rhombohedral WV2C2 (R-3m) | SevenNet-0 (machine-learned potential) | bulk modulus: 192 GPa
ZnCd4SeTe4 (Imm2) | PET-OMat-S (machine-learned potential) | bulk modulus: 37 GPa
tetragonal Fr2NaBiH2F4 (I4/mmm) | PET-MAD-S 1.6 (machine-learned potential) | bulk modulus: 29 GPa
hexagonal Ca3ZnAl3Sn2 (P-62m) | DFT (PBEsol) | bulk modulus: 55 GPa
CsInI2 (R-3m) | DFT (PBEsol) | bulk modulus: 14 GPa
tetragonal Al3P2As (P-4m2) | PET-OMat-S (machine-learned potential) | bulk modulus: 77 GPa
monoclinic K3Tl2InI6 (Cm) | SevenNet-l3i5 (machine-learned potential) | bulk modulus: 14 GPa
monoclinic AgHg2InSe3S (Cm) | MACE-MPA-0+D3(BJ) (machine-learned potential) | bulk modulus: 36 GPa
NbRh7 (Fm-3m) | HSE06 hybrid DFT | bulk modulus: 287 GPa
La6Zn4AlGa (I4/mmm) | DFT (PBEsol) | bulk modulus: 53 GPa
orthorhombic Ti3NbCN3 (Pmm2) | SevenNet-l3i5 (machine-learned potential) | bulk modulus: 295 GPa
monoclinic Li6YLuP4 (C2/m) | PET-OMAD-S (machine-learned potential) | bulk modulus: 62 GPa
MgZn3Se2Te2 (P3m1) | SevenNet-0 (machine-learned potential) | bulk modulus: 45 GPa
trigonal BaZnAsH (P3m1) | DFT (PBEsol) | bulk modulus: 53 GPa
chalcopyrite ZnGeN2 | HSE06 hybrid DFT | bulk modulus: 188 GPa
Nb2VMn3Al6 (Imm2) | DFT (PBEsol) | bulk modulus: 175 GPa